Calculated properties

HSE06 ΔSCF on r2SCAN geometries gives the Pt–Sb complex (PtSi–SbSi) in c-Si (charge -1, atom: Sb with 3 Si at 2.53 to 2.54 Å and 1 Pt at 2.55 Å, part of the defect) (remark: such values missed their lab check, which had only other elements; the ground state's spin is unsure; one k-point can split like atoms by about 0.3 eV) a Sb 3d core-level shift with respect to Sb_Si in the +1 charge state of -1.28 eV. PBE0-D3(BJ)/SMD//B3LYP-D4 predicts that the aqueous cleavage of the Si-H bond of Si(SiH3)F2-H (a cluster model of silicon) by HF2⁻ with NH4⁺ (3 further explicit waters, etchant at 1 mol/L, its parts already together, associative path) (remark: this method missed its lab check) has a Gibbs energy of activation at 25 °C taken as the largest increase from the reactants or any preceding minimum of 40.0 kJ/mol and a log10 of the per-bond transition state theory rate in s⁻¹ at 25 °C with 1 M preformed etchant complex of 5.8. optB88-vdW//rev-vdW-DF2 gives the reaction SiH3CH3* → CH3* + SiH3* on Si-terminated MnP-type RhSi(011) (axes b < a < c) precovered with 20.2 Rh per nm² (1.58 nm² surface supercell) (remark: not checked against measurements; it may split as it lands) a ΔE$_{rxn}$ (species adsorbed separately) of -1.41 eV. DFT-r2SCAN predicts that InSb (F-43m) with Si on 3.12% of the In sites (4.5×10²⁰ cm⁻³) (periodic array of neutral dopants, at the undoped r2SCAN+rVV10 lattice, no spin-orbit coupling) (remark: the same calculation in HSE06 missed its lab check) has a calculated ΔE$_g$ (undoped host, same electron density, jellium background) of -0.002 eV. r2SCAN on r2SCAN+rVV10 geometries predicts that reacted CF3 (split into CF (on W) and 2 × F (on W)) on bare W(110) surface (at a coverage of 0.88/nm²) (remark: other products may be lower) has a work function of the adsorbate-covered surface of 5.18 eV. harmonic transition-state theory on optB88-vdW//rev-vdW-DF2 gives CH$_2$CH$_2$I(a) → C$_2$H$_4$(a) + I(a) on the Ru(0001) facet (remark: the same calculation in rev-vdW-DF2 missed its lab check on barriers; no saddle, as the path falls straight to the products; a reactant or product has no intact minimum) a log10 of the backward rate constant in site⁻¹ s⁻¹ at 300 °C and unit coverages of -5.7. r2SCAN+rVV10 predicts that the removal of one surface atom as CCl2(g) on initially clean diamond(100)-(2×1) with symmetric dimers after adsorption of 4.0 Cl atoms per nm² (surface unit cell of 1.01 nm²) (remark: not checked against measurements; an upper bound; r2SCAN+rVV10's magnetism here may be an artefact) has an E$_{rem}$, lowest value among the sites found, any ligands sourced from the surface of 9.12 eV. HSE06 on r2SCAN geometries gives heavily molybdenum-doped ZnO (P63mc, 2.78% of the zinc replaced, 1.2×10²¹ dopant atoms/cm³) (neutral dopants in a periodic supercell, lattice constants fixed at the undoped r2SCAN values, 3m site symmetry, without SOC) (remark: not checked against measurements; unreliable, as the coarse k-mesh may polarize the carriers falsely) a difference in valence band edge energy between spin channels (minority minus majority) of 0.043 eV and a minority-spin CBM minus majority-spin CBM of 0.315 eV.